{"formula": "CdCl2 (cadmium(II) chloride)", "case": "atomically thin sheet", "xc": "r²SCAN", "electron affinity [eV]": 3.69}
{"formula": "HfSSe", "case": "sheet, two layers, parallel, S over S", "xc": "PBE+D3(BJ)", "electron affinity [eV]": 5.06}